DFT results

| Formula | Case | Theory | Remark | Result |
|---|---|---|---|---|
| amorphous Si$_2$N$_2$O with surface densities of 1.7 NH$_2$, 3.4 OH and 3.4 NH per nm² | surface Si atom (bonded to O and 3 N, and to O of the adsorbate; 1.9 Å below the adsorbate-free surface's top heavy atom) beside intact adsorbed acetone, adsorption density 0.85 nm⁻² | r2SCAN on r2SCAN+rVV10 geometries | one small patch, and a learned potential made the glass; the surface is metastable, as it has a lower form | ground-state partial charge on Si from Bader analysis 3.13 e; QTAIM charge of Si in the presence of the core hole, including the hole's charge 3.06 e |
| gaseous MnOCl2 | name: dichlorooxomanganese | r2SCAN-D4//ωB97X-D3(BJ) | not checked against measurements; this method's vertical and adiabatic electronic energies are in an impossible order, so at least one is poor | vertical ionization energy 10.26 eV; first adiabatic ionization energy (cation relaxes to a rearranged structure) 10.69 eV |